Computed values

Q: What does strained cells' levels (r2SCAN, without spin-orbit coupling) give for ScAsTe3 (Pnma) (temperature: 600, bands: hse06, carriers: holes, doping: 19)?
A: The deformation potential E_def of the valence band is 1.5 eV.

Q: What does strained cells' levels (r2SCAN, without spin-orbit coupling) give for BaGe2As2 (P4_2mc) (temperature: 900, bands: hse06, carriers: holes, doping: 19)?
A: The deformation potential E_def of the valence band is 0.5 eV.

Q: What does strained cells' levels (r2SCAN, without spin-orbit coupling) give for Te2S (C2) (temperature: 600, bands: hse06, carriers: holes, doping: 19)?
A: The deformation potential E_def of the valence band is 1.9 eV.

Task: estimate the strained cells' levels (r2SCAN, without spin-orbit coupling) result for NaAgIn2Se4 (P2/m).
Answer: deformation potential E_def of the valence band 1.8 eV

Task: estimate the strained cells' levels (r2SCAN, without spin-orbit coupling) result for spinel CdIn2Se4 (Fd-3m) (temperature: 600, bands: hse06, carriers: holes, doping: 19).
Answer: deformation potential E_def of the valence band 1.0 eV

Task: estimate the strained cells' levels (r2SCAN, without spin-orbit coupling) result for AgCuHgSiTe4 (I-4) (temperature: 600, bands: hse06, carriers: holes, doping: 19).
Answer: deformation potential E_def of the valence band 2.6 eV

Q: What does strained cells' levels (r2SCAN, without spin-orbit coupling) give for HgIn2Te4 (R3) (temperature: 600, bands: hse06, carriers: holes, doping: 19)?
A: The deformation potential E_def of the valence band is 2.0 eV.

Q: What does strained cells' levels (r2SCAN, without spin-orbit coupling) give for ZrIBr (Pnnm) (temperature: 900, bands: hse06, carriers: holes, doping: 19)?
A: The deformation potential E_def of the valence band is 0.6 eV.

Q: What does strained cells' levels (r2SCAN, without spin-orbit coupling) give for ZnSb2 (P4_12_12) (temperature: 600, bands: hse06, carriers: holes, doping: 19)?
A: The deformation potential E_def of the valence band is 1.1 eV.

Q: What does strained cells' levels (r2SCAN, without spin-orbit coupling) give for Y4Rh3PtSbTe3 (R3m) (temperature: 600, bands: hse06, carriers: holes, doping: 19)?
A: The deformation potential E_def of the valence band is 2.4 eV.

Q: What does strained cells' levels (r2SCAN, without spin-orbit coupling) give for BaCa3Se4 (R-3m) (temperature: 300, bands: hse06, carriers: holes, doping: 19)?
A: The deformation potential E_def of the valence band is 2.3 eV.

Q: What does strained cells' levels (r2SCAN, without spin-orbit coupling) give for Ca4SbBr5 (C2/m)?
A: The deformation potential E_def of the valence band is 3.2 eV.

Task: estimate the strained cells' levels (r2SCAN, without spin-orbit coupling) result for YPS (Pnma).
Answer: deformation potential E_def of the valence band 3.4 eV

Task: estimate the strained cells' levels (r2SCAN, without spin-orbit coupling) result for CdZnGe2As4 (I-4).
Answer: deformation potential E_def of the valence band 1.5 eV

Task: estimate the strained cells' levels (r2SCAN, without spin-orbit coupling) result for LiGa6Si (Imma).
Answer: deformation potential E_def of the valence band 1.1 eV

Task: estimate the strained cells' levels (r2SCAN, without spin-orbit coupling) result for Be2AsN3 (Imm2) (temperature: 300, bands: hse06, carriers: holes, doping: 19).
Answer: deformation potential E_def of the valence band 3.0 eV

Task: estimate the strained cells' levels (r2SCAN, without spin-orbit coupling) result for YScTe2SeS (P1) (temperature: 600, bands: hse06, carriers: holes, doping: 19).
Answer: deformation potential E_def of the valence band 5.7 eV

Task: estimate the strained cells' levels (r2SCAN, without spin-orbit coupling) result for ordered SnTe0.5S0.5 (Pmn2_1) (temperature: 900, bands: hse06, carriers: holes, doping: 19).
Answer: deformation potential E_def of the valence band 3.3 eV

Q: What does strained cells' levels (r2SCAN, without spin-orbit coupling) give for Ag2GeTe2Se (Cmc2_1) (temperature: 600, bands: hse06, carriers: holes, doping: 19)?
A: The deformation potential E_def of the valence band is 2.8 eV.

Task: estimate the strained cells' levels (r2SCAN, without spin-orbit coupling) result for Ba3BiN (P6_3/mmc) (temperature: 900, bands: hse06, carriers: holes, doping: 19).
Answer: deformation potential E_def of the valence band 1.5 eV

Task: estimate the strained cells' levels (r2SCAN, without spin-orbit coupling) result for K2GaAlSn4 (Cc) (temperature: 600, bands: hse06, carriers: holes, doping: 19).
Answer: deformation potential E_def of the valence band 2.9 eV

Q: What does strained cells' levels (r2SCAN, without spin-orbit coupling) give for CaSn4Te5 (I4/m) (temperature: 600, bands: hse06, carriers: holes, doping: 19)?
A: The deformation potential E_def of the valence band is 2.2 eV.

Task: estimate the strained cells' levels (r2SCAN, without spin-orbit coupling) result for Sc5Pt2Au3PbSn2Bi2 (Imm2).
Answer: deformation potential E_def of the valence band 2.1 eV

Task: estimate the strained cells' levels (r2SCAN, without spin-orbit coupling) result for CuTeSeBr (P21/c) (temperature: 600, bands: hse06, carriers: holes, doping: 19).
Answer: deformation potential E_def of the valence band 1.3 eV